DFT results

r²SCAN gives a LaIr5 contact on 4H-SiC(000-1) an areal energy density of the interface of -0.44 J/m2.
r²SCAN gives a TaSi2 contact on H-terminated diamond(001) an areal energy density of the interface of 2.11 J/m2.
r²SCAN predicts that a ScSi contact on F-terminated diamond(110) has an areal energy density of the interface of -5.33 J/m2.
r²SCAN gives an ErGa2 contact on α-Ga2O3(0001) an areal energy density of the interface of -1.69 J/m2.
r²SCAN predicts that Er2Pt on InGaAs2(001) has an areal energy density of the interface of -1.42 J/m2.
r²SCAN gives a TaN contact on SiGe(001) an areal energy density of the interface of 0.15 J/m2.
r²SCAN gives a TaN contact on InGaP2(110) an areal energy density of the interface of 0.93 J/m2.
r²SCAN gives a MoN contact on 4H-SiC(0001) an areal energy density of the interface of -1.65 J/m2.
r²SCAN gives a PdSn4 contact on AlP(001) an areal energy density of the interface of 0.75 J/m2.
r²SCAN predicts that an Al contact on AlGaN2(10-10) has an areal energy density of the interface of -0.03 J/m2.
r²SCAN gives a NbN contact on c-BN(001) an areal energy density of the interface of 2.35 J/m2.
r²SCAN predicts that a MnSi contact on AlGaN2(0001) has an areal energy density of the interface of 1.87 J/m2.
r²SCAN gives a Zr5Pb3 contact on AlN(000-1) an areal energy density of the interface of 1.58 J/m2.
r²SCAN gives a MoN contact on diamond(001) an areal energy density of the interface of 1.63 J/m2.
r²SCAN predicts that an In contact on InAlAs2(110) has an areal energy density of the interface of 0.35 J/m2.
r²SCAN predicts that a Co2Si contact on Si(001), with Bi segregated at the interface has an areal energy density of the interface of 0.90 J/m2.
r²SCAN predicts that Fe3Sn on ZnO(0001) has an areal energy density of the interface of 1.38 J/m2.
r²SCAN gives a Ho contact on AlGaN2(000-1) an areal energy density of the interface of -2.34 J/m2.
r²SCAN gives an Yb contact on Ge(001) an areal energy density of the interface of -2.04 J/m2.
r²SCAN gives TaN on BP(001) an areal energy density of the interface of 0.66 J/m2.
r²SCAN predicts that a MoN contact on AlGaAs2(110) has an areal energy density of the interface of 0.20 J/m2.
r²SCAN gives Er3Si5 on GaN(000-1) an areal energy density of the interface of 0.11 J/m2.
r²SCAN predicts that a Ni contact on 4H-SiC(0001) has an areal energy density of the interface of 0.92 J/m2.
r²SCAN predicts that a Fe2P contact on ZnO(000-1) has an areal energy density of the interface of 1.40 J/m2.
r²SCAN predicts that a Ni3Al contact on Si(111) has an areal energy density of the interface of -0.16 J/m2.
r²SCAN gives a NbN contact on InGaP2(001) an areal energy density of the interface of 1.19 J/m2.
r²SCAN predicts that Zr3Cu4Si2 on H-terminated diamond(001) has an areal energy density of the interface of 1.87 J/m2.
r²SCAN predicts that a Mg2Er contact on AlGaN2(0001) has an areal energy density of the interface of -0.60 J/m2.
r²SCAN gives an YPb2 contact on Si(110) an areal energy density of the interface of 0.36 J/m2.
r²SCAN gives a Rh contact on InAlP2(001) an areal energy density of the interface of -1.00 J/m2.
r²SCAN predicts that an YPb3 contact on ZnO(000-1) has an areal energy density of the interface of -2.01 J/m2.
r²SCAN gives a ScSi contact on H-terminated diamond(001) an areal energy density of the interface of 1.62 J/m2.